First-principles data

crystal & symmetry & system & functional & result \\
\hline
Pt$_3$Zn$_5$ & Pmm2 & - & MACE-MPA-0 (machine-learned potential) & lowest optical phonon frequency at Γ (imaginary shown as negative) 59.92 cm-1 \\
Sn$_4$S$_2$SeTe & Pmmm & - & DFT-PBE & atomic volume 28 Å³/atom \\
NbWS$_2$Se$_2$ & - & isolated sheet & GFN1-xTB (tight binding) & average DOS within approximately ±0.2 eV of the Fermi level 0.701 states/eV per atom \\
Pb$_3$Zr$_2$TiO$_9$ & Pm & +0.8% equibiaxial strain in (010) & DFT-r2SCAN & length of lattice vector a 4.277 angstrom; b 4.050 angstrom; length of lattice vector c 12.32 angstrom; calculated density 7.751 g cm⁻³; mean distance to the closest neighbouring atom 2.053 angstrom; shortest bond length from Zr to its first coordination sphere 1.994 angstrom \\
Cs$_2$LiScCl$_6$ & R$\bar{3}$m & - & DFT (LDA) & calculated direct gap E$_g$,dir 3.740 eV \\
Ba$_3$Zr$_2$HfO$_9$ & P$\bar{3}$m1 & - & HSE06@PBE & calculated band gap 5.1 eV \\
HfWTi$_3$C$_5$ & R3m & - & DFT-PBEsol & atomic volume 10 Å³/atom \\
Ge$_2$Y$_2$Te$_5$ & P$\bar{3}$m1 & - & rev-vdW-DF2 & formation enthalpy -0.8 eV atom⁻¹ \\